Simulation summary

| formula | case | theory | remark | electronic adsorption energy ΔE_ads, exothermic negative [eV] |
|---|---|---|---|---|
| MoF6 adsorption on hydroxylated hexagonal La2O3(0001), OH coverage 10.0 nm⁻² | intact molecule, surface coverage 0.83 nm^-2 | RPBE-D3//r2SCAN+rVV10 | not checked against measurements; one of several forms of this termination; the surface is metastable, as it has a lower form; a bond of the surface opens | -2.85 |